Within HSEsol, a (11-20) slab of CuYOS (space group R3m, No. 160) (11.4 Å thick film) is found to have an ionization energy of 4.73 eV.
A (10-10) slab of yuanjiangite (AuSn) (7.5 Å thick film) was studied in GGA-PBEsol, where its surface energy equals 0.72 J/m2.
Within GGA-PBEsol, a (11-20) slab of zinc silicon nitride (space group P3m1, No. 156) (4.6 Å thick film) is found to have an electron affinity of 4.47 eV.
A (11-20) slab of Mg4SiGe (space group R-3m, No. 166) (9.0 Å thick film) was studied in GGA-PBEsol, where its ionization energy equals 3.87 eV.